- hexagonal Zr$_3$Rh$_3$Zn$_2$ (space group P6$_3$/mcm): r²SCAN electric field gradient V$_{zz}$ at Zn 0.56 ×10²¹ V/m², asymmetry parameter η of the Zn EFG tensor 0.00, modulus of the zinc nuclear quadrupole coupling e²Qq/h 1.65 MHz, position of the highest-frequency peak in the zinc NQR spectrum 0.495 MHz
- Tl3MnSc3S8 (space group R-3m): r²SCAN electric field gradient V$_{zz}$ at Tl -12.6 ×10²¹ V/m², asymmetry parameter η of the Tl EFG tensor 0.34, electric field gradient V$_{zz}$ at Mn -0.67 ×10²¹ V/m², asymmetry parameter η of the Mn EFG tensor 0.01, modulus of the manganese nuclear quadrupole coupling e²Qq/h 5.37 MHz, position of the highest-frequency peak in the manganese NQR spectrum 1.61 MHz
- monoclinic TiCrB (space group C2/m): r²SCAN electric field gradient V$_{zz}$ at Ti 0.86 ×10²¹ V/m², asymmetry parameter η of the Ti EFG tensor 0.63, modulus of the titanium nuclear quadrupole coupling e²Qq/h 5.13 MHz, position of the highest-frequency peak in the titanium NQR spectrum 1.05 MHz, electric field gradient V$_{zz}$ at Cr 3.00 ×10²¹ V/m², asymmetry parameter η of the Cr EFG tensor 0.56
- monoclinic Mg$_2$ZnS$_3$ (space group Cc): r²SCAN electric field gradient V$_{zz}$ at Zn -0.33 ×10²¹ V/m², asymmetry parameter η of the Zn EFG tensor 0.35, modulus of the zinc nuclear quadrupole coupling e²Qq/h 0.967 MHz, position of the highest-frequency peak in the zinc NQR spectrum 0.283 MHz
- tetragonal La$_2$VZnN (space group P4/mmm): r²SCAN electric field gradient V$_{zz}$ at La -20.0 ×10²¹ V/m², asymmetry parameter η of the La EFG tensor 0.11, modulus of the lanthanum nuclear quadrupole coupling e²Qq/h 99.4 MHz, position of the highest-frequency peak in the lanthanum NQR spectrum 21.3 MHz, electric field gradient V$_{zz}$ at V -15.8 ×10²¹ V/m², asymmetry parameter η of the V EFG tensor 0.00
- tetragonal Sc$_2$PdZn (space group P4/mmm): r²SCAN electric field gradient V$_{zz}$ at Sc 1.01 ×10²¹ V/m², asymmetry parameter η of the Sc EFG tensor 0.32, modulus of the scandium nuclear quadrupole coupling e²Qq/h 5.36 MHz, position of the highest-frequency peak in the scandium NQR spectrum 1.14 MHz, electric field gradient V$_{zz}$ at Pd 3.31 ×10²¹ V/m², asymmetry parameter η of the Pd EFG tensor 0.00
- orthorhombic YMg$_5$Rh$_2$ (space group Immm): r²SCAN electric field gradient V$_{zz}$ at Y 11.0 ×10²¹ V/m², asymmetry parameter η of the Y EFG tensor 0.08, electric field gradient V$_{zz}$ at Rh -2.72 ×10²¹ V/m², asymmetry parameter η of the Rh EFG tensor 0.40
- monoclinic Sr$_3$NAt$_3$ (space group C2/m): r2SCAN+rVV10 electric field gradient V$_{zz}$ at N 1.65 ×10²¹ V/m², asymmetry parameter η of the N EFG tensor 0.27, modulus of the nitrogen nuclear quadrupole coupling e²Qq/h 0.815 MHz, position of the highest-frequency peak in the nitrogen NQR spectrum 0.666 MHz